Simulation summary

r2SCAN with HSE06 band edges gives an interstitial H atom (Hᵢ) in orthorhombic SrVO₂(SeO₃)F (Pbca) (remark: further charges may be stable) an emission linewidth at 300 K for hole capture by the 0 charge state of 0.66 eV.